Rh4LiSn7 intermetallic (space group C2/m) (dopants on nearby sites) was studied in MACE-MPA-0 (machine-learned potential), where its pair binding energy (negative = bound) equals 0.181 eV.

Within r2SCAN, a neutral C vacancy (V(C)) (next to 2 Ta and 4 Ti) in titanium tantalum carbide (Ti5Ta3C4) (space group R3m) (supercell size: 24 atoms) is found to have a density of states within about 0.4 eV of the Fermi energy of 0.641 states/eV per atom.

Within r2SCAN, VPd5 intermetallic (space group Cmmm) is found to have a magnetization M of 0.2 Bohr magnetons per atom.

A neutral Si vacancy (V(Si)) in Cs2SiH6 (space group Fm-3m) (36-atom host supercell, chemical potentials taken from the elemental phases) was studied in HSE06 (remark: doubtful: it includes the strain energy of another functional's geometry), where its formation enthalpy equals 2.1 eV.